Calculated properties

[r2SCAN] V_O–H complex near the interface of SiO₂ with Si(001), model 3, z = 0.3 Å into Si, with z = 0 at interface 1 (remark: one site in one model; the same calculation in HSE06 missed its lab check): Fermi energy relative to the Si VBM at which charge states +1 and -1 are equally stable = 0.53 eV
[HISS] interstitial H near the interfaces of the HfO₂/SiO₂ stack on Si(001), d = 4.8 Å into a-HfO₂ from the first SiO₂/HfO₂ interface (interface 2), 1×O in the +1 state, 3×Hf in the -1 state (remark: one site in one model; one charge is only metastable; the H stays a proton, with its electrons on the stack's own atoms; the same calculation in HSE06 missed its lab check): Fermi energy relative to the Si VBM at which charge states +1 and 0 are equally stable = 1.71 eV, Fermi energy relative to the Si VBM at which charge states 0 and -1 are equally stable = -1.01 eV